First-principles data

crystal & space group & method & calculated direct band gap [eV] \\
\hline
Ca$_2$BiF & #14 & HSE06 & 1.56 \\